Calculated properties

When Si<sub>2</sub>N<sub>2</sub>O (space group Cmc2<sub>1</sub>) (sinoite, axes with c < b < a, shearing (001) in [010], with the rest of the stress tensor relaxed) is calculated with DFT (r2SCAN), the length of the most stretched Si–N bond at 0% shear strain is 1.723 Å, the length of the most stretched Si–N bond at 1.4% shear strain is 1.727 Å, the length of the most stretched Si–N bond at 3.5% shear strain is 1.733 Å, the length of the most stretched Si–N bond at 7% shear strain is 1.744 Å, the length of the most stretched Si–N bond at 10.5% shear strain is 1.755 Å and the length of the most stretched Si–N bond at 14% shear strain is 1.767 Å. When Si<sub>3</sub>N<sub>4</sub> (space group P31c) (α-Si<sub>3</sub>N<sub>4</sub>-type, (0001)[11-20] shear, other stresses relaxed) is calculated with DFT (r2SCAN) (remark: the indices depend on the axes' setting, which may be turned 180° about c from the usual one), the length of the most stretched Si–N bond at 36.8% shear strain is 2.290 Å and the length of the most stretched Si–N bond at 38.5% shear strain is 2.626 Å.